Calculated properties

Pb3STe2 [Immm], +1.5% biaxial strain in the (010) plane by PET-OMat-S (machine-learned potential) → atomic volume 33.4 Å3/atom
Fe3PtNi4 [Pmmm], uniaxial [100] strain of +1% by DFT (PBEsol) → near-Fermi-level density of states (DOS, window half-width ≈ 0.2 eV) 0.887 states/eV per atom, spin polarisation of the electronic states near the Fermi level -58.91 %, largest local magnetic moment (spin contribution) 2.841 Bohr magnetons, total energy per atom referenced to zero strain 0.987 meV atom⁻¹, applied uniaxial stress (σ > 0 for tension) 2.872 GPa
PdPt4 [C2/m], +1% uniaxial strain along [010] by DFT (PBEsol) → atomic volume 14.9 Å3/atom
MoMg6 [Fm-3m] by DFT-LDA → atomic volume 21.2 Å3/atom
Al2SSeTe [Cm], in the unit cell of Ga2SSeTe by HSE06 hybrid DFT → bulk modulus 28 GPa
Zn4TeSSe2 [P1] by DFT (PBEsol) → electron band mass 0.11 m_0
manganese mononitride (MnN) [I4/mmm], -2% equibiaxial strain in (100) by PBEsol+SOC → near-Fermi-level density of states (DOS, window half-width ≈ 0.4 eV) 0.598 states/eV per atom, largest local magnetic moment (spin contribution) 2.780 Bohr magnetons, maximum absolute local orbital moment 0.003 Bohr magnetons; vs experiment: unstrained MnN (θ, tetragonally distorted rocksalt, I4/mmm): ordered moment 3.3 μB (for Mn, 298 K, neutron powder diffraction)
Hf4MoN4 [I4/m] by PBEsol+DMFT → largest lasting magnetic moment of any d shell in the paramagnetic regime 0.108 Bohr magnetons, max. instantaneous d moment 1.693 Bohr magnetons, quasi-particle mass in units of the bare band mass 1.073